{"compound": "monoclinic HfO2", "space_group": "P21/c", "system": "interstitial C, net spin 0 μB at charge +2 and 1 μB at charge +1", "method": "HSE06 + one-dimensional multiphonon theory", "remark": "other routes probably dominate; depends on where the coupling is taken; such values missed their lab check badly, and real capture can be far faster", "direct multiphonon capture cross-section at 300 K (electron capture at charge +2) [cm²]": 6.1e-16, "direct multiphonon capture cross-section at 150 K (electron capture at charge +2) [cm²]": 6.4e-16, "direct multiphonon capture cross-section at 450 K (electron capture at charge +2) [cm²]": 8.2e-16, "direct multiphonon capture coefficient at 300 K (electron capture at charge +2) [cm³/s]": 5.7e-09, "activation energy of the capture cross-section near 300 K (electron capture at charge +2) [eV]": 0.01}
{"compound": "GaN", "system": "Pb_Ga, M_tot = 1 μ_B at q = 0, M_tot = 0 μ_B at q = -1", "method": "r2SCAN + one-dimensional multiphonon theory with HSE06 coupling", "remark": "one charge would lose its carrier to a band; such values missed their lab check badly, and real capture can be far faster", "direct multiphonon capture cross-section at 300 K (electron capture at charge 0) [cm²]": 1.4e-17}
{"compound": "monoclinic ZrO₂", "space_group": "No. 14", "system": "Te_O, O site with 3 Zr ligands, mean bond length 2.09 Å, net spin moment 0 μB when the charge is 0 and 1 μB when it is -1", "method": "HISS + one-dimensional multiphonon theory with HSE06 coupling", "remark": "from an extrapolated curve; near or past the s-wave limit, so it only shows fast capture; such values missed their lab check badly, and real capture can be far faster", "direct multiphonon capture cross-section at 300 K (electron capture at charge 0) [cm²]": 2.8e-14}
{"compound": "diamond cubic Si", "space_group": "Fd-3m", "system": "Au on Si's site next to interstitial F, net spin 0 μB at charge +2 and 1 μB at charge +1", "method": "DD-r2SCAN + one-dimensional multiphonon theory with HSE06 coupling", "remark": "it has rearranged away from the named sites; such values missed their lab check badly, and real capture can be far faster", "direct multiphonon capture cross-section at 300 K (hole capture at charge +1) [cm²]": 1.6e-16}
{"compound": "beta-Si3N4", "space_group": "P63/m", "system": "interstitial Pt, net spin 1 μB at charge -1 and 0 μB at charge -2", "method": "r2SCAN + one-dimensional multiphonon theory with HSE06 coupling", "remark": "one charge is never the lowest (negative U); such values missed their lab check badly, and real capture can be far faster", "direct multiphonon capture cross-section at 300 K (electron capture at charge -1) [cm²]": 4e-20}
{"compound": "InGaZnO₄", "space_group": "No. 10", "system": "v_O-Mg_Zn associate, cations ordered, O site, first shell of 3 In + 1 Zn with mean distance 2.12 Å, m_tot = 1 μB at q = +1 and 0 μB at q = 0, metastable (not lowest-energy) state at q = 0", "method": "HSE06 + one-dimensional multiphonon theory", "remark": "one charge is never the lowest (negative U); the pair isn't bound at some charges; near or past the s-wave limit, so it only shows fast capture; such values missed their lab check badly, and real capture can be far faster", "direct multiphonon capture cross-section at 300 K (electron capture at charge +1) [cm²]": 7.2e-13, "direct multiphonon capture cross-section at 150 K (electron capture at charge +1) [cm²]": 1e-12, "direct multiphonon capture cross-section at 450 K (electron capture at charge +1) [cm²]": 5.8e-13, "direct multiphonon capture coefficient at 300 K (electron capture at charge +1) [cm³/s]": 1.7e-05, "activation energy of the capture cross-section near 300 K (electron capture at charge +1) [eV]": -0.01}
{"compound": "4H-SiC", "space_group": "P63mc", "system": "interstitial Ti, net spin 1 μB at charge +3 and 2 μB at charge +2", "method": "DD-r2SCAN + one-dimensional multiphonon theory with HSE06 coupling", "remark": "the carrier changes its orbital on the way; from an extrapolated curve; the repulsion is overstated; such values missed their lab check badly, and real capture can be far faster", "direct multiphonon capture cross-section at 300 K (hole capture at charge +2) [cm²]": 7.6e-21}
{"compound": "alpha-Al2O3", "space_group": "R-3c", "system": "Cr on Al's site, net spin 2 μB at charge +1 and 3 μB at charge 0", "method": "DD-r2SCAN + one-dimensional multiphonon theory with HSE06 coupling", "remark": "such values missed their lab check badly, and real capture can be far faster", "direct multiphonon capture cross-section at 300 K (hole capture at charge 0) [cm²]": 3.3e-17}
{"compound": "beta-Ga₂O₃", "system": "As_O, at the O site with 3 Ga neighbors (average distance 1.87 Å), spin moment 0 μB in the +1 charge state and 1 μB in the 0 charge state, with the 0 charge state in a metastable structure", "method": "r2SCAN + one-dimensional multiphonon theory with HSE06 coupling", "remark": "one charge is never the lowest (negative U); from an extrapolated curve; other routes probably dominate; such values missed their lab check badly, and real capture can be far faster", "direct multiphonon capture cross-section at 300 K (electron capture at charge +1) [cm²]": 6.1e-20}
{"compound": "alpha-quartz SiO₂", "system": "Sb_Si, M_tot = 0 μ_B at q = +1, M_tot = 1 μ_B at q = 0", "method": "r2SCAN + one-dimensional multiphonon theory with HSE06 coupling", "remark": "one vibration describes it poorly; depends on where the coupling is taken; such values missed their lab check badly, and real capture can be far faster", "direct multiphonon capture cross-section at 300 K (hole capture at charge 0) [cm²]": 1.5e-16}